Computed values

1. amorphous InGaO_x (In/Ga = 1/1), O atom (neighbours Ga at 1.83 Å (which has 5 O), In at 2.09 Å (6 O), In at 2.24 Å (6 O)), quenched structure 4, no defects, broadening of 1 eV, energy axis shifted so the ZnO peak matches experiment: LAK with a full core hole on r2SCAN geometries (remark: such values missed their lab check; a learned potential made the glass) photon energy at which the O K-edge absorption cross section first reaches 0.25 Mb 531.76 eV, center of mass of the O K-edge XAS spectrum between 528 and 548 eV 538.44 eV, position of the 1st of 3 absorption peaks at the O K edge 534.3 eV, E_peak (O K-edge XAS, 2nd of 3 peaks) 537.2 eV, energy of the 3rd of 3 absorption maxima at the oxygen K edge 545.8 eV
2. amorphous InGaO_x (In/Ga = 3/1), O atom (neighbours In at 2.09 Å (which has 6 O), In at 2.13 Å (5 O), In at 2.13 Å (5 O)), lower-energy rearrangement of defect-free quenched sample 1, with a broadening of 1 eV, photon energies calibrated to the peak measured for ZnO: r2SCAN with a full core hole (remark: such values missed their lab check; a learned potential made the glass) photon energy at which the O K-edge absorption cross section first reaches 0.25 Mb 531.12 eV, center of mass of the O K-edge XAS spectrum between 528 and 548 eV 538.14 eV, position of the 1st of 3 absorption peaks at the O K edge 532.9 eV, E_peak (O K-edge XAS, 2nd of 3 peaks) 538.5 eV, energy of the 3rd of 3 absorption maxima at the oxygen K edge 542.2 eV
3. amorphous In-Zn oxide (In:Zn = 1:1), O atom (neighbours Zn at 1.93 Å (which has 4 O), Zn at 1.96 Å (2 O), Zn at 1.97 Å (5 O), In at 2.12 Å (5 O); 3.06 Å from the defect) at an O vacancy (charge 0; the missing O was bonded to 1 In and 3 Zn; nearest metals Zn at 1.4 Å, Zn at 1.8 Å, Zn at 1.9 Å, In at 2.3 Å and Zn at 3.0 Å), 1 eV broadening, energy scale calibrated to ZnO's measured peak: r2SCAN with half a core hole (remark: such values missed their lab check; a learned potential made the glass) photon energy at which the O K-edge absorption cross section first reaches 0.25 Mb 532.02 eV, center of mass of the O K-edge XAS spectrum between 528 and 548 eV 538.97 eV, position of the 1st of 2 absorption peaks at the O K edge 537.5 eV, E_peak (O K-edge XAS, 2nd of 2 peaks) 544.9 eV
4. amorphous InGaZnO4 of low density (4.75 g/cm³), O atom (neighbours Zn at 1.95 Å (which has 4 O), Zn at 2.00 Å (4 O), Zn at 2.05 Å (4 O), In at 2.06 Å (6 O)), defect-free, quenched sample 3, 1 eV broadening, energy scale calibrated to ZnO's measured peak: r2SCAN with half a core hole (remark: such values missed their lab check; a learned potential made the glass) photon energy at which the O K-edge absorption cross section first reaches 0.25 Mb 531.84 eV, center of mass of the O K-edge XAS spectrum between 528 and 548 eV 539.12 eV, position of the 1st of 5 absorption peaks at the O K edge 534.0 eV, E_peak (O K-edge XAS, 2nd of 5 peaks) 537.4 eV, energy of the 3rd of 5 absorption maxima at the oxygen K edge 540.1 eV, 4th peak energy in O K-XANES (of 5 peaks) 543.0 eV